Simulation summary

compound & case & method & Hirshfeld charge of the reacting N atom (at the transition state) [e] & Hirshfeld charge of the reacting H atom (at the transition state) [e] \\
\hline
α-cristobalite SiO2(101) surface with 4.9 single silanol groups/nm² & reaction O-Mg(C5H5)* + N2H4 → O-Mg(NHNH2)* + CpH (co-reactant's ligand exchange; following O-H* + MgCp2 → O-Mg(C5H5)* + CpH; the grafted Mg is bonded to one O and one OH of the surface), 1.63 nm² cell & r²SCAN+rVV10 & -0.21 & 0.05 \\